At the PBEsol ΔSCF on r²SCAN+rVV10 geometries level, a Nb atom (bonded to 5 Cl, and to 3 O of the surface) of intact adsorbed NbCl5 on clean (0001) face of Al2O3 in the alpha phase (surface coverage 0.73 nm⁻²) (remark: its lab check passed, but had no case like this; its calibration, in a metal, may not carry over; at best metastable, as a reacted form is lower; less sure, as electrons probably drifted into a level that the hole pulls down; less sure for a transition metal in a compound) shows a Nb 3d5/2 binding energy (referenced to the vacuum level of the adsorbate-free surface, calibrated to one measured line) of 212.46 eV.